Calculated properties

Q: What does LDA give for YUBi2 (P4/mmm)?
A: The formation energy is -0.27 eV/atom.

Task: estimate the SevenNet-l3i5 (machine-learned potential) result for Mg3P2 (C2/m).
Answer: formation energy -0.64 eV/atom
Measurements on Mg3P2 (Ia-3) find a formation enthalpy of -464.6 kJ/mol (298 K, relative to white phosphorus).

Q: What does rSCAN give for Ag3CuF8 (R-3m) (remark: doubtful: it includes the strain energy of another functional's geometry)?
A: The formation energy is -1.41 eV/atom.

Q: What does SevenNet-0 (machine-learned potential) give for Lu3PBi2 (P-3m1)?
A: The formation energy is -1.04 eV/atom.

Q: What does mBEEF give for Sc4As2SbSe (P2/m) (remark: doubtful: it includes the strain energy of another functional's geometry)?
A: The formation energy is -1.45 eV/atom.

Task: estimate the HSE06 result for RuAsP (P2/m).
Answer: formation energy -0.68 eV/atom

Q: What does PET-OMat-S (machine-learned potential) give for CoIn4Cu5 (P3m1)?
A: The formation energy is 0.29 eV/atom.

Q: What does RPA@r2SCAN give for ScHfGa4 (F-43m)?
A: The formation energy is -0.43 eV/atom.